First-principles data

crystal & space group & functional & computed minimum vertical band gap [eV] \\
\hline
tetragonal InGa$_{2}$P$_{2}$As & I$\bar{4}$m2 & hybrid DFT (HSE06) & 1.405 \\